Simulation summary

r²SCAN gives orthorhombic CdPt2Sr2 (Immm) a reflectance (λ = 450 nm) of 41 %, a reflectance (λ = 550 nm) of 43 %, a reflectance (λ = 633 nm) of 42 % and a reflectance (λ = 650 nm) of 43 %.

r2SCAN + SOC predicts that K2UTiN4 (P2/m) has a SOC-induced valence-band spin splitting of 0.00 meV, a VB spin-splitting coefficient α of 0.00 eV Å, a spin splitting Δ_CB of 0.00 meV and a spin-splitting parameter α of the conduction band of 0.00 eV Å.

r2SCAN+U+rVV10 gives monoclinic Ag2Br6Ni (P21/c) a number of 4d electrons per silver atom in filled states of 9.6, a band center ε_4d − E_F of occupied Ag states of -3.51 eV, a number of 3d electrons per nickel atom in filled states of 8.3, a band center ε_3d − E_F of occupied Ni states of -3.81 eV, a number of 4p electrons per bromine atom in filled states of 5.4 and a band center ε_4p − E_F of occupied Br states of -2.32 eV.

r²SCAN gives cubic InPdRhZn (F-43m) a number of 5s electrons per indium atom in filled states of 1.2, a band center ε_5s − E_F of occupied In states of -6.85 eV, a number of 5p electrons per indium atom in filled states of 2.4 and a band center ε_5p − E_F of occupied In states of -4.02 eV.